Simulation summary

Task: estimate the HISS result for O vacancy with added H near the amorphous Al2O3/amorphous InGaZnO4 interface (depth in a-Al2O3 = 1.4 Å, relative to interface 2) (remark: one site in one model; not checked against measurements).
Answer: binding energy with respect to atomic H (positive = exothermic binding), q = +1 → +1 4.20 eV

Task: estimate the HSE06 result for O vacancy with added H near the amorphous SiO2/amorphous InGaZnO4 interface (depth in a-SiO2 = 0.3 Å, relative to interface 1) (remark: one site in one model; a nearby site is lower; a lower state of another sort isn't counted; not checked against measurements).
Answer: dissociation energy for release of a free H atom, EF = E_CBM of a-InGaZnO4 3.45 eV